With optB88-vdW on rev-vdW-DF2 geometries, we obtain for an ordered monolayer of the alcohol C12H26O (R-OH → RO* + H*, R = dodecyl, H* on a surface anion) on bare AlN(10$\bar{1}$0) surface (areal density 2.59 nm⁻², 2-molecule supercell) (remark: not checked against measurements) a reaction energy per molecule (from the uncoated surface and the gas, negative if favourable) of -4.52 eV. With rev-vdW-DF2, we obtain for an ordered monolayer of the sulfonic acid C12H26O3S (R-SO3H → RSO3* + H*, R = dodecyl, H* on a surface anion) on bare GaN(10$\bar{1}$0) surface (areal density 2.43 nm⁻², 2-molecule supercell) (remark: not checked against measurements) a reaction energy per molecule (from the uncoated surface and the gas, negative if favourable) of -4.61 eV and a reaction energy per area (from the uncoated surface and the gas, negative if favourable) of -11.2 eV/nm². Calculations on an ordered monolayer of the amine C6H7N (R-NH2 → RNH2*, R = phenyl) on unpassivated (0001) face of hexagonal La$_{2}$O$_{3}$ (areal density 4.99 nm⁻², 2-molecule supercell) with rev-vdW-DF2 (remark: not checked against measurements) yield a reaction energy per molecule (from the uncoated surface and the gas, negative if favourable) of -0.81 eV and a reaction energy per area (from the uncoated surface and the gas, negative if favourable) of -4.0 eV/nm². With BEEF-vdW on rev-vdW-DF2 geometries, we obtain for an ordered monolayer of the carboxylic acid C5H10O2 (R-COOH → RCOO* + H*, R = butyl, H* on a surface anion) on bare RuO$_{2}$(110) surface (areal density 2.55 nm⁻², 1-molecule supercell) (remark: not checked against measurements; r2SCAN+rVV10's magnetism here may be an artefact; without spin, though the layer may be magnetic) a reaction energy per molecule (from the uncoated surface and the gas, negative if favourable) of -2.55 eV. Calculations on an ordered monolayer of the carboxylic acid C13H10O2 (R-COOH → RCOO* + ½ H2, R = biphenyl-4-yl) on bare NiAl(110) surface (areal density 4.33 nm⁻², 2-molecule supercell) with optB88-vdW on rev-vdW-DF2 geometries (remark: not checked against measurements) yield a reaction energy per molecule (from the uncoated surface and the gas, negative if favourable) of -2.63 eV. With r²SCAN+rVV10 on rev-vdW-DF2 geometries, we obtain for an ordered monolayer of the phosphonic acid C11H26NO3P (R-PO(OH)2 → RPO3H* + ½ H2, R = 11-aminoundecyl) on clean Ta(110) (areal density 4.35 nm⁻², 1-molecule supercell) (remark: not checked against measurements) a reaction energy per molecule (from the uncoated surface and the gas, negative if favourable) of -4.20 eV and a work function of the uncoated surface of 5.01 eV. Calculations on an ordered monolayer of the alcohol C8H18O (R-OH → RO* + H*, R = octyl, H* on a surface anion) on uncoated rutile-phase GeO$_{2}$(110) (areal density 3.74 nm⁻², 2-molecule supercell) with optB88-vdW on rev-vdW-DF2 geometries (remark: not checked against measurements; sensitive to the slab's thickness; protons moved, so the layer isn't quite the equation's product) yield a reaction energy per molecule (from the uncoated surface and the gas, negative if favourable) of -2.35 eV. Calculations on an ordered monolayer of the silanetriol C11H26O3Si (O-H* + R-Si(OH)3 → O-Si(OH)2R* + H2O, R = undecyl) on 4H-SiC(0001), with one OH on each top Si atom (4.07 molecules per nm², 1 per cell) with optB88-vdW on rev-vdW-DF2 geometries (remark: not checked against measurements; on the hexagonally stacked one of this polytype's two terraces; the silanes aren't cross-linked) yield a reaction energy per molecule (from the uncoated surface and the gas, negative if favourable) of -1.74 eV. Calculations on an ordered monolayer of the amine C8H19N (R-NH2 → RNH2*, R = octyl) on clean Rh(111) (areal density 5.36 nm⁻², 1-molecule supercell) with BEEF-vdW on rev-vdW-DF2 geometries (remark: not checked against measurements) yield a reaction energy per molecule (from the uncoated surface and the gas, negative if favourable) of -1.09 eV and a work function of the uncoated surface of 5.36 eV. With r²SCAN+rVV10 on rev-vdW-DF2 geometries, we obtain for an ordered monolayer of the thiol C6H6S (R-SH → RS* + H*, R = phenyl, H* on a surface anion) on bare tetragonal SrTiO3(001), SrO-ended (areal density 4.95 nm⁻², 3-molecule supercell) (remark: not checked against measurements; protons moved, so the layer isn't quite the equation's product) a reaction energy per molecule (from the uncoated surface and the gas, negative if favourable) of -1.64 eV. Calculations on an ordered monolayer of the thiol C11H24OS (R-SH → RS* + H*, R = 11-hydroxyundecyl, H* on a surface anion) on uncoated rutile-phase SnO$_{2}$(110) (areal density 4.66 nm⁻², 2-molecule supercell) with rev-vdW-DF2 (remark: not checked against measurements; sensitive to the slab's thickness) yield a reaction energy per molecule (from the uncoated surface and the gas, negative if favourable) of -2.18 eV and a reaction energy per area (from the uncoated surface and the gas, negative if favourable) of -10.2 eV/nm². Calculations on an ordered monolayer of the carboxylic acid C13H10O2 (R-COOH → RCOO* + ½ H2, R = biphenyl-4-yl) on clean Pt(111) (areal density 3.75 nm⁻², 1-molecule supercell) with rev-vdW-DF2 (remark: not checked against measurements) yield a reaction energy per molecule (from the uncoated surface and the gas, negative if favourable) of -0.78 eV, a reaction energy per area (from the uncoated surface and the gas, negative if favourable) of -2.9 eV/nm² and a work function of the uncoated surface of 5.99 eV.